Computed values

Calculations on the (010) face of lutetium yttrium oxide LuYO4 (#8) (9.1 Å film) with HSEsol+SOC yield a calculated smallest direct gap of 3.883 eV. Calculations on a (11-20) film of ordered InP0.75As0.25 (about 10 Å thick ({110} on the underlying cubic axes)) with r2SCAN+D4 yield a calculated smallest direct gap of 1.342 eV.